crystal; symmetry; case; functional; remark; result; experiment
CrWB4; P6/mmm; -; r²SCAN; -; "electronic density of states near the Fermi level (within about 0.4 eV) 0.342 states/eV per atom; spin polarization ratio near the Fermi energy 9.85 %; largest on-site spin moment 2.286 Bohr magnetons"; -
In2BiS; R-3m; -; LDA; -; E_f -0.2 eV per atom; -
Zr2Co3Ni; R-3m; (10-10)-plane biaxial strain: +0.75%; PBEsol; -; V/N 13 A^3/atom; -
MgMnCu2N; P4/mmm; -; HSE06; doubtful: it includes the strain energy of another functional's geometry; E_f 0.1 eV per atom; -
Pb5Si10C; P3m1; -; PBEsol; -; V/N 24 A^3/atom; -
YBr3; R-3; -; r²SCAN; -; average electron effective mass 1.90 m_0; -
Li3NpS4; Pmmm; -; HISS; doubtful: it includes the strain energy of another functional's geometry; energy relative to the ordered Fmmm structure 98.36 meV per atom; -
Mg2YAsO6; R3; R3-ordered, unlike-pair fraction 23%; MACE-MPA-0 (machine-learned potential); -; relative energy taking the R3 atomic ordering with 100% unlike-species pairs as zero 5.948 meV per atom; -
Mo2ReSnS8; Pmm2; Pmm2-ordered, unlike-pair fraction 0%; HSE06+D3(BJ); -; electronic density of states near the Fermi level (within about 0.4 eV) 0.056 states/eV per atom; -
CaCuTe2; P4/mmm; -; MACE-MPA-0 (machine-learned potential); -; "Voigt–Reuss–Hill shear modulus 12.50 GPa; VRH Young's modulus 34.10 GPa; elastic stiffness coefficient c11 65.86 GPa; elastic stiffness coefficient c12 42.10 GPa; elastic stiffness coefficient c13 21.45 GPa; elastic stiffness coefficient c33 74.76 GPa"; -
Mg2Hg2ZnTe5; I-4m2; -; PBEsol; -; average electron effective mass 0.06 m_0; -
Hf2TiSiO8; Cmm2; -2% biaxial strain in the (001) plane; LDA; -; average electron effective mass 1.48 m_0; -
TaRhCu4; F-43m; -; HSE06; -; electronic density of states near the Fermi level (within about 0.2 eV) 0.128 states/eV per atom; -
Pb3CdSe2Te2; R-3m; -0.75% biaxial strain in the (11-20) plane; PBEsol; -; average electron effective mass 0.15 m_0; -
Hf3ZrPd4Ge4; Pm; +1% biaxial strain in the (001) plane; PBE0; -; V/N 17 A^3/atom; -
Cr3S4; R-3; under 2 GPa; r²SCAN; -; "cell length a 8.698 Å; c 10.08 Å; D_calc 4.286 g/cc; mean nearest-neighbour (NN) spacing 2.263 Å; minimum first-shell coordination distance d_min of Cr 2.261 Å; d_max from Cr to its first coordination shell 2.940 Å"; Cr3S4 (C2/m) at ambient pressure: density 4.16 g/cm³
Cu6SnMoS8; F-43m; -; r²SCAN; -; "D_calc 4.503 g/cc; mean nearest-neighbour (NN) spacing 2.295 Å; cell length a 10.79 Å; ⟨d⟩ from the Mo site to its 4 NNs 2.255 Å"; Cu6SnMoS8 (hemusite): density 4.47 g/cm³
CoNiAl; P3m1; -; PBEsol; -; net magnetic moment μ 0.6 Bohr magnetons per atom; -
Cd2Zn5Te7; R3m; -; bond-order (force field); -; "Voigt–Reuss–Hill shear modulus 18.31 GPa; VRH Young's modulus 48.58 GPa; elastic stiffness coefficient c11 67.05 GPa; elastic stiffness coefficient c12 34.46 GPa; elastic stiffness coefficient c13 33.59 GPa; elastic stiffness coefficient c33 85.69 GPa"; -
Si3GeC6; Cm; +1.2% [100] uniaxial strain; PBEsol; -; "optical absorption threshold at 10 per micron 3.330 eV; optical reflectivity at a wavelength of 589 nm 26.44 %; real part of the complex refractive index at 589 nm 3.116; 589 nm extinction coefficient 0.042; real part of the complex refractive index at 193 nm 3.567; 193 nm extinction coefficient 2.218"; -
CBr3F3Ge; C2/m; under 4 GPa; HSE06+D3; -; average electron effective mass 1.28 m_0; -
LiAgPb2Te2F2; P-4m2; -; PBEsol; -; bulk elastic modulus 54 GPa; -
Ga4AlBAs6; P3m1; (11-20)-plane biaxial strain: -1%; r²SCAN; -; computed electronic band gap 0.2 eV; -
CrNi3As2; Ibam; -; r2SCAN+rVV10; -; net magnetic moment μ 0.4 Bohr magnetons per atom; -